First-principles data

compound & symmetry & system & theory & remark & result \\
\hline
ZrP & #160 & neutral missing phosphorus atom (site 1 of 2), 28-atom cell & DFT (PBEsol) & - & density of electronic states g(E) within roughly 0.4 eV on either side of the Fermi level 0.389 states/eV per atom \\
ordered Sn0.0625Ge0.75Si0.1875 & #6 & indium substituting for germanium (site 12 of 12), 1 in 24 & DFT (PBEsol) & doubtful & net magnetic moment of the simulation cell (spin only) 0.244 μB; highest spin magnetic moment among all atomic sites 0.016 μB \\
Pb3Cd3S4Se2 & #8 & neutral antisite sulfur on the selenium sublattice (next to 3 Cd and 1 Pb), 36-atom cell & hybrid DFT (HSE06) & - & theoretical maximum gap around the Fermi energy 1.766 eV; theoretical energy of the lowest unoccupied state relative to the highest occupied state 1.766 eV \\
ordered AgInSe0.75S1.25 & #1 & - & hybrid DFT (HSE06) & - & theoretical bandgap 1.47 eV \\
Sc8Ge3BiTe4 & #166 & neutral missing scandium atom (next to 1 Bi, 2 Ge and 3 Te), 32-atom cell, from the pure elements & DFT (r2SCAN) & - & formation energy E_f 3.22 eV \\
Pt5PdCu4 & #123 & - & MACE-MPA-0 (machine-learned potential) & - & cell volume per atom 14.2 Å³/atom \\
NiCu2Al2 & - & (010) film, about 7 Å thick ({001} on the underlying tetragonal axes), with Ga for the outermost Al & DFT (PBEsol) & - & density of electronic states g(E) within roughly 0.2 eV on either side of the Fermi level 0.377 states/eV per atom \\
HfPd2P2 & #164 & - & PET-MAD-S 1.6 (machine-learned potential) & - & lowest zone-center optical phonon frequency (negative if imaginary) 98.51 cm⁻¹ \\
La8PtAu2 & #12 & (110) surface plane, 5.0 Å film & DFT (PBEsol) & - & density of electronic states g(E) within roughly 0.2 eV on either side of the Fermi level 1.388 states/eV per atom \\
Ba4AsSe2Cl & P2/m & Si substituting for As, 1 in 4 & DFT (r2SCAN) & - & cell parameter a 8.113 Å; unit-cell parameter b 4.694 Å; cell length c 8.159 Å; average distance from the dopant site to its 6 nearest neighbors 3.319 Å; atomic volume change ΔΩ/Ω_0 0.367 % \\
Al6As5Sb & R3 & neutral Al vacancy (site 4 of 4), 48-atom cell, from the pure elements & hybrid DFT (HSE06) & doubtful: it includes the strain energy of another functional's geometry & formation energy E_f 5.23 eV \\
Ba2Mn3As2O2 & I4/mmm & - & DFT (PBEsol) & not the ground state & density of electronic states g(E) within roughly 0.2 eV on either side of the Fermi level 0.566 states/eV per atom; electron spin polarization in an energy window around E_F -28.77 %; highest spin magnetic moment among all atomic sites 3.203 μB \\
BaNiSnGe2 & #107 & (100) surface plane, 4.6 Å film & DFT (r2SCAN) & - & mean nearest-neighbour (NN) spacing 2.625 Å; z_max − z_min of the slab's atomic positions 3.032 Å; shortest interatomic distance d_min 2.295 Å \\
PtN2 & Pa-3 & Be substituting for Pt, 1 in 8 & hybrid DFT (HSE06) & - & theoretical maximum gap around the Fermi energy 1.780 eV; theoretical energy of the lowest unoccupied state relative to the highest occupied state 0.000 eV \\
ordered Mg0.2Zn0.8S0.8Se0.2 & #44 & - & HSEsol & - & theoretical minimum vertical band gap 2.951 eV \\
Cs8LiNi11S16 & Amm2 & - & DFT (PBEsol) & doubtful: the moment doesn't fit the electron count, so bands are partly filled on this k-mesh & highest spin magnetic moment among all atomic sites 0.223 μB \\
Ba2MgAu4Si3 & P-4m2 & Al substituting for Si (4-fold site), 1 in 12 & DFT (PBEsol) & - & substitutional energy -0.19 eV \\
YNi4As2 & #136 & (001) surface plane, 3.7 Å film & DFT (LDA) & doubtful: it includes the strain energy of another functional's geometry & γ_surf 1.74 J/m^2 \\
LiO2 & P21/c & neutral O vacancy (4-fold site), 24-atom cell & DFT (PBEsol) & - & highest spin magnetic moment among all atomic sites 0.344 μB \\
CsGaH4 & #62 & tin substituting for gallium, 25% Sn & DFT (r2SCAN) & - & average distance from the dopant site to its 4 nearest neighbors 2.146 Å; atomic volume change ΔΩ/Ω_0 3.508 % \\
CaLaPtSi & #6 & - & hybrid DFT (HSE06) & - & ΔH_f -0.92 eV/atom \\
TaVW4Mo2 & #115 & niobium substituting for tantalum, 1 in 4 & BEEF-vdW & - & density of electronic states g(E) within roughly 0.4 eV on either side of the Fermi level 0.481 states/eV per atom \\
K2PtCl6-type Rb2HfCl6 & - & tellurium substituting for hafnium, 1 in 4 & BLYP & doubtful: it includes the strain energy of another functional's geometry & substitutional energy 7.45 eV \\
FePd5Cu6 & #71 & (001) surface plane, 11.5 Å film & GAM & - & magnetic moment per atom 0.32 μB per atom \\